Simulation summary

1. Cu2CdSiTe2S2 in Fmm2: r²SCAN vibrational Helmholtz energy A_vib at 50 K 31 meV per atom, vibrational Helmholtz energy A_vib at 100 K 26 meV per atom, vibrational Helmholtz energy A_vib at 200 K 4 meV per atom, vibrational Helmholtz energy A_vib at 298 K -28 meV per atom, vibrational Helmholtz energy A_vib at 600 K -171 meV per atom, vibrational Helmholtz energy A_vib at 1000 K -418 meV per atom
2. CoTiF6 in R-3: r2SCAN+U vibrational Helmholtz energy A_vib at 50 K 55 meV per atom, vibrational Helmholtz energy A_vib at 100 K 53 meV per atom, vibrational Helmholtz energy A_vib at 200 K 41 meV per atom, vibrational Helmholtz energy A_vib at 298 K 21 meV per atom, vibrational Helmholtz energy A_vib at 600 K -78 meV per atom, vibrational Helmholtz energy A_vib at 1000 K -267 meV per atom
3. Ni4Nb2O9 in Pbcn: r2SCAN+U vibrational Helmholtz energy A_vib at 50 K 67 meV per atom, vibrational Helmholtz energy A_vib at 100 K 66 meV per atom, vibrational Helmholtz energy A_vib at 200 K 58 meV per atom, vibrational Helmholtz energy A_vib at 298 K 43 meV per atom, vibrational Helmholtz energy A_vib at 600 K -39 meV per atom, vibrational Helmholtz energy A_vib at 1000 K -204 meV per atom
4. Y2BeO4 in Pnma: r²SCAN vibrational Helmholtz energy A_vib at 50 K 75 meV per atom, vibrational Helmholtz energy A_vib at 100 K 73 meV per atom, vibrational Helmholtz energy A_vib at 200 K 66 meV per atom, vibrational Helmholtz energy A_vib at 298 K 51 meV per atom, vibrational Helmholtz energy A_vib at 600 K -28 meV per atom, vibrational Helmholtz energy A_vib at 1000 K -188 meV per atom
5. Pb6MoO6(BO3)2 in Cmcm: r2SCAN+rVV10 vibrational Helmholtz energy A_vib at 50 K 65 meV per atom, vibrational Helmholtz energy A_vib at 100 K 61 meV per atom, vibrational Helmholtz energy A_vib at 200 K 43 meV per atom, vibrational Helmholtz energy A_vib at 298 K 18 meV per atom, vibrational Helmholtz energy A_vib at 600 K -96 meV per atom, vibrational Helmholtz energy A_vib at 1000 K -300 meV per atom
6. B20 MnSi in P2_13: r²SCAN vibrational Helmholtz energy A_vib at 50 K 51 meV per atom, vibrational Helmholtz energy A_vib at 100 K 49 meV per atom, vibrational Helmholtz energy A_vib at 200 K 40 meV per atom, vibrational Helmholtz energy A_vib at 298 K 22 meV per atom, vibrational Helmholtz energy A_vib at 600 K -73 meV per atom, vibrational Helmholtz energy A_vib at 1000 K -257 meV per atom
7. Cu2MnGaS4 in I-42m: r²SCAN vibrational Helmholtz energy A_vib at 50 K 38 meV per atom, vibrational Helmholtz energy A_vib at 100 K 35 meV per atom, vibrational Helmholtz energy A_vib at 200 K 19 meV per atom, vibrational Helmholtz energy A_vib at 298 K -8 meV per atom, vibrational Helmholtz energy A_vib at 600 K -130 meV per atom, vibrational Helmholtz energy A_vib at 1000 K -351 meV per atom
8. BaGeSi3O9 in P-6c2: r²SCAN vibrational Helmholtz energy A_vib at 50 K 91 meV per atom, vibrational Helmholtz energy A_vib at 100 K 90 meV per atom, vibrational Helmholtz energy A_vib at 200 K 83 meV per atom, vibrational Helmholtz energy A_vib at 298 K 69 meV per atom, vibrational Helmholtz energy A_vib at 600 K -3 meV per atom, vibrational Helmholtz energy A_vib at 1000 K -149 meV per atom